First-principles data

Task: estimate the PBE+U result for Na6Ni5Ag2O10 [Cm].
Answer: formation energy -1.13 eV/atom

Q: What does PET-OMat-S (machine-learned potential) give for GeScBiTe4 [Cmme]?
A: The formation energy is -0.42 eV/atom.

Task: estimate the PBEsol result for NbP₂ [C2/m].
Answer: formation energy -0.80 eV/atom

Task: estimate the LDA result for LiYZr2O6 [Amm2] (remark: doubtful: it includes the strain energy of another functional's geometry).
Answer: formation energy -3.50 eV/atom

Q: What does PET-OMat-S (machine-learned potential) give for Co₆GeSi [P4/mmm]?
A: The formation energy is -0.15 eV/atom.

Task: estimate the BLYP result for AlYSc₂O₆ [R32] (remark: doubtful: it includes the strain energy of another functional's geometry).
Answer: formation energy -3.44 eV/atom

Task: estimate the SevenNet-0 (machine-learned potential) result for BaNbMnBi₂ [I4̄m2].
Answer: formation energy -0.12 eV/atom

Q: What does LDA give for SnPbSeTe [Pm] (remark: doubtful: it includes the strain energy of another functional's geometry)?
A: The formation energy is -0.35 eV/atom.

Q: What does PBE give for SrPbSn₂O₆ [Pmn2₁]?
A: The formation energy is -1.78 eV/atom.

Task: estimate the PBE result for Sb₃B₅As₈ [Pm].
Answer: formation energy 0.24 eV/atom

Q: What does SCAN give for SnMoS₄ [P2/m] (remark: doubtful: it includes the strain energy of another functional's geometry)?
A: The formation energy is -0.45 eV/atom.

Q: What does PW91 give for Pb₈SSe₄Te₃ [P3m1] (remark: doubtful: it includes the strain energy of another functional's geometry)?
A: The formation energy is -0.40 eV/atom.

Q: What does PBE+U give for Li₂Y₂Mn₃O₁₀ [I4/mmm]?
A: The formation energy is -2.49 eV/atom.

Q: What does PBEsol give for SnWS₂Te₂ [P3m1] (remark: doubtful: it includes the strain energy of another functional's geometry)?
A: The formation energy is -0.25 eV/atom.

Task: estimate the PBE+U result for EuOs₄Bi₁₂ [Im3̄].
Answer: formation energy 0.18 eV/atom

Q: What does PET-OMat-S (machine-learned potential) give for GdLaPt₄ [F4̄3m]?
A: The formation energy is -1.09 eV/atom.